Sn₂HfS₃Se₃ (P3m1, No. 156)
functional: TM
CBM effective mass: 0.45 m_e

Ga₃In₂P₂As₃ (Imm2, No. 44)
functional: r²SCAN
remark: without LO-TO splitting
highest-frequency Γ mode without LO–TO splitting: 349 cm-1

MgPtCuGa intermetallic (F4̄3m, No. 216)
functional: r²SCAN
mass per unit volume: 10.12 g cm⁻³
average nearest-neighbour interatomic distance: 2.659 Å
cell length a: 6.141 Å
average nearest-neighbor distance at the 8-coordinate Ga site: 2.659 Å

RuSrTeO₆ (P312, No. 149)
functional: TPSSh
largest on-site spin moment: 1.500 Bohr magnetons

titanium tantalum cobalt silicide (TiTaCo₂Si₂) (Amm2, No. 38)
functional: r²SCAN
remark: without LO-TO splitting
highest-frequency Γ mode without LO–TO splitting: 440 cm-1

Hg₂Cd₃SeTe₄ (R3m, No. 160), ε_biax = -2.4% in the (101̄0) plane
functional: TM
remark: doubtful: the gap is so narrow that the bands may be crossed or inverted
calculated minimum direct band gap: 0.065 eV

ZrTi₂CuCd₂ intermetallic (I4/mmm, No. 139)
functional: r2SCAN+D3(BJ)-ATM
volume: 18 Å^3/atom

TiRuRhMg intermetallic (F4̄3m, No. 216)
functional: revTPSS
electronic DOS in a window of about ±0.2 eV centered on the Fermi energy: 0.625 states/eV per atom
Fermi-surface average of v_F: 4.763 10⁵ m/s

Sr2MgLi (P4mm)
functional: PBEsol
ρ(300 K): 18 μΩ-cm

omega-phase titanium, -0.75% [0001] uniaxial strain
functional: r²SCAN
electronic DOS in a window of about ±0.2 eV centered on the Fermi energy: 0.834 states/eV per atom
Fermi-surface average of v_F: 2.188 10⁵ m/s
strain-induced change in total energy: 0.718 meV/atom
stress along the uniaxial loading direction (positive for tension): -1.930 GPa

SnB2TiSe6 (R-3)
functional: SevenNet-l3i5 (machine-learned potential)
remark: without LO-TO splitting
highest-frequency Γ mode without LO–TO splitting: 701 cm-1

Cu3SeF2 (Immm), on the lattice of Ag3SeF2
functional: HISS
remark: doubtful: it relaxed to a cell whose proportions differ from the given one's by over 8%
calculated energy gap: 0.0 eV